Computed values

antifluorite magnesium germanide, neutral vacant Mg site (Va$_{Mg}$), magnesium chemical potential at its upper limit | r2SCAN | formation energy before geometry optimization: 2.08 eV | change in total magnetic moment: 0.0 μ_B
Sc2Fe3Si (P63/mmc), neutral Fe vacancy, Fe-rich | r2SCAN | formation energy before geometry optimization: 2.61 eV | change in total magnetic moment: 1.5 μ_B
scandium oxysulfide (P6$_3$/mmc, No. 194), neutral vacant Sc site (Va$_{Sc}$), scandium chemical potential at its upper limit | r2SCAN | formation energy before geometry optimization: 12.29 eV
TiCr$_2$Ag$_2$Se$_6$ (P-31m, No. 162), neutral vacant Cr site (Va$_{Cr}$), chromium chemical potential at its upper limit | r2SCAN | formation energy before geometry optimization: 3.68 eV
Heusler InAu$_2$Y (Fm-3m, No. 225), neutral vacant In site (Va$_{In}$), indium chemical potential at its upper limit | r2SCAN (remark: ends as Au on In's site beside a vacancy of Au) | formation energy before geometry optimization: 1.82 eV
MnRb$_2$S$_2$ (Ibam, No. 72), neutral vacant Mn site (Va$_{Mn}$), manganese chemical potential at its upper limit | r2SCAN+rVV10 | formation energy before geometry optimization: 4.28 eV | change in total magnetic moment: 3 μ_B
D023-ZrGa3 (I4/mmm), neutral Zr vacancy, Zr-rich | r2SCAN | formation energy before geometry optimization: 2.99 eV | change in total magnetic moment: 0.0 μ_B
Y$_2$B$_5$ (P2$_1$/c, No. 14), neutral vacant Y site (Va$_{Y}$), in the yttrium-rich limit, 4e position at fractional coordinates 0.23, 0.19, 0.13 | r2SCAN | formation energy before geometry optimization: 4.74 eV
η-Zn$_2$Mg, neutral vacant Mg site (Va$_{Mg}$), magnesium chemical potential at its upper limit | r2SCAN | formation energy before geometry optimization: 1.15 eV
Au$_3$La$_3$Sb$_4$ (I-43d, No. 220), neutral vacant La site (Va$_{La}$), lanthanum chemical potential at its upper limit | r2SCAN+rVV10 | formation energy before geometry optimization: 5.93 eV
Cu2Al3 (P-3m1), neutral Cu vacancy, Cu-rich | r2SCAN | formation energy before geometry optimization: 0.97 eV | change in total magnetic moment: 0.0 μ_B
ordered inverse spinel zinc orthostannate (P4$_1$22, No. 91), neutral vacant Zn site (Va$_{Zn}$), under Zn-rich growth conditions, 4a site at x = 0, y = 0.22, z = 0 | r2SCAN | formation energy before geometry optimization: 6.92 eV | change in total magnetic moment: 2 μ_B
orthorhombic molybdenum digermanide, neutral vacant Mo site (Va$_{Mo}$), molybdenum chemical potential at its upper limit | r2SCAN | formation energy before geometry optimization: 3.11 eV | change in total magnetic moment: 0.0 μ_B
Fe$_2$La$_2$O$_3$S$_2$ (I4/mmm, No. 139), neutral vacant Fe site (Va$_{Fe}$), iron chemical potential at its upper limit | r2SCAN | formation energy before geometry optimization: 1.42 eV | change in total magnetic moment: 4 μ_B
SnBeAg$_2$Se$_4$ (I-4, No. 82), neutral vacant Be site (Va$_{Be}$), beryllium chemical potential at its upper limit | r2SCAN+rVV10 | formation energy before geometry optimization: 3.13 eV
Pd$_2$Mg (Pnma, No. 62), neutral vacant Pd site (Va$_{Pd}$), Pd-rich growth conditions, 4c site at fractional coordinates (0.16, 0.25, 0.43) | r2SCAN | formation energy before geometry optimization: 1.40 eV | change in total magnetic moment: 0.0 μ_B